According to PBE+D3(BJ), the (010) surface of monoclinic Bi2AgS3Br (P21/m) (6.0 Å film) has an electron affinity of 4.68 eV. According to GGA-PBE, the (11-20) surface of trigonal In3NAs2 (P3m1) (8.1 Å film) has an electron affinity of 4.43 eV. At the LAK level, the (110) surface of zinc blende SiGe (9.9 Å film, hydrogen-capped) shows an electron affinity of 3.08 eV. According to GGA-PBEsol, a slab model of the (11-20) surface of ZnMgSe2 (about 8 Å thick ({110} on the underlying cubic axes), with O for the outermost Se) has an electron affinity of 3.72 eV. According to r²SCAN, the (010) surface of monoclinic GeSiN2O (Cm) (4.5 Å film) has an electron affinity of 5.38 eV. At the PBE+U level, the (10-10) surface of wurtzite ZnSe (13.8 Å film) shows an electron affinity of 3.84 eV. When ZnSe (cubic, F-43m) is measured, the electron affinity is 4.09 eV. According to HSE06, the (100) surface of tetragonal In3PAs2 (I-4m2) (6.4 Å film) has an electron affinity of 4.29 eV. According to HSE06@PBE, the (11-20) surface of trigonal Al3GaN4 (P3m1) (4.7 Å film) has an electron affinity of 3.23 eV. According to HSE06@PBE, the (100) surface of tetragonal HfO2 (8.9 Å film) has an electron affinity of 1.36 eV. Experimentally, HfO2 (phase not stated) has an electron affinity of 2.5 eV. According to GGA-PBEsol, the (11-20) surface of Al2O3 (R3m) (10.6 Å film) has an electron affinity of 3.49 eV. In the lab, Al2O3 (phase not stated) shows an electron affinity of 1.35 eV. According to GGA-PBE, the (11-20) surface of rhombohedral Al3In2P2As3 (R3m) (8.1 Å film) has an electron affinity of 3.97 eV. According to GGA-PBEsol, the (010) surface of monoclinic AlGaInN3 (Cm) (14.7 Å film) has an electron affinity of 4.05 eV. At the PBEsol+D3(BJ) level, a sheet of SbBr3 (C2/m) (1 layer) shows an electron affinity of 4.29 eV. According to r2SCAN+rVV10, a two-dimensional (2D) nanosheet of 2H-WTe2 (3 layers) has an electron affinity of 3.78 eV. At the HSE06@PBE level, the (110) surface of GeSiO4 (C2221) (5.1 Å film) shows an electron affinity of 3.70 eV. At the GGA-PBE level, the (100) surface of tetragonal Cd5S2Se2Te (I-4m2) (4.3 Å film) shows an electron affinity of 3.51 eV. At the PBE0@PBE level, the (10-10) surface of wurtzite GaP (10.1 Å film) shows an electron affinity of 3.19 eV. In experiments on GaP (F-43m), the electron affinity is 3.7 eV. According to optB88-vdW, the (110) surface of cubic Rb2SiF6 (Fm-3m) (6.1 Å film) has an electron affinity of 1.05 eV. At the HSE06@PBE level, the (11-20) surface of InAl2As3 (P3m1) (4.1 Å film) shows an electron affinity of 3.35 eV. At the r²SCAN level, the (11-20) surface of BeCdZnSe3 (P3m1) (7.9 Å film) shows an electron affinity of 3.63 eV. According to GGA-PBEsol, the (11-20) surface of Ga3Al2As5 (R3m) (6.0 Å film) has an electron affinity of 4.99 eV. At the HSE06@PBE level, the (100) surface of GeSi3 (Pmn21) (3.9 Å film, hydrogen-capped) shows an electron affinity of 2.33 eV. At the GGA-PBE level, the (11-20) surface of trigonal Y3C2I (P-3m1) (3.7 Å film) shows an electron affinity of 1.97 eV. At the LDA level, the (11-20) surface of InN (5.3 Å film) shows an electron affinity of 5.02 eV. As measured, InN (P63mc) has an electron affinity of 5.8 eV (approximate value).